Simulation summary

Crystal & Case & Theory & Remark & Result \\
\hline
HfF4 on an a-SiO2 surface with an OH density of 4.1 nm⁻² & adsorbed without dissociation, 0.69/nm² & RPBE-D3//r2SCAN+rVV10 & the same calculation in r2SCAN+rVV10 missed its lab check; one small patch, and a learned potential made the glass; the surface is metastable, as it has a lower form & adsorption energy (negative if bound) -1.01 eV \\
O3 adsorbed on Ge(100)-(2×1), with one Cl on each dimer atom & coverage 0.78 per nm², intact & rev-vdW-DF2//r2SCAN+rVV10 & not checked against measurements; distant slab atoms move, so it may depend on the cell's size; at best metastable, as a reacted form is lower in r2SCAN+rVV10; a bond of the surface opens & adsorption energy (negative if bound) -1.52 eV \\
GeH4 adsorbed on hydroxylated monoclinic HfO2(-111), with 2.3 terminal OH, 2.3 bridging OH and 2.3 H2O per nm² & coverage 0.76 per nm², intact & RPBE-D3//r2SCAN+rVV10 & not checked against measurements & adsorption energy (negative if bound) -0.33 eV \\
PhSH adsorbed on β-Si3N4(0001) with 6.0 NH2 and 6.0 NH per nm² & adsorbed without dissociation, 0.67/nm² & ωB97M-V//r2SCAN+rVV10 & not checked against measurements & adsorption energy (negative if bound) -0.58 eV \\
CH3C(CH2)OH on Ru(10-11) & - & r2SCAN+rVV10//rev-vdW-DF2 & the same calculation in rev-vdW-DF2 missed its lab check & adsorption energy (negative if bound) -2.05 eV; formation energy (against CH4(g), H2O(g) and H2(g)) 1.67 eV \\
RuCpEt(CO)2 adsorbed on Si(100)-(2×1), with one H on each dimer atom & adsorbed without dissociation, 0.85/nm² & ωB97M-V//r2SCAN+rVV10 & not checked against measurements & adsorption energy (negative if bound) -0.63 eV \\
C2H6 on Mo(110) & - & optB88-vdW//rev-vdW-DF2 & the same calculation in rev-vdW-DF2 missed its lab check & adsorption energy (negative if bound) -0.30 eV; formation energy (against CH4(g) and H2(g)) 0.41 eV \\
TiBr4 adsorbate on a fluorinated α-Al2O3(0001) slab, 15.3 bridging F atoms/nm² & adsorbed without dissociation, 0.73/nm² & ωB97M-V//r2SCAN+rVV10 & not checked against measurements & adsorption energy (negative if bound) -0.42 eV \\
NHNH* on F-precovered Ir(111), 13.6 F nm⁻² & surface cell area 1.03 nm² & RPBE//rev-vdW-DF2 & the same calculation in rev-vdW-DF2 missed its lab check on clean surfaces & adsorption energy (negative if bound) -2.23 eV; change in adsorption energy from the clean surface (positive if weaker) -0.94 eV \\
OH adsorbed on TiN(111), with a full layer of O in the places of the next N & coverage 1.08 per nm², intact & RPA@PBEsol//r2SCAN+rVV10 & not checked against measurements; an idealized termination; a bond of the surface opens & adsorption energy (negative if bound) -3.38 eV \\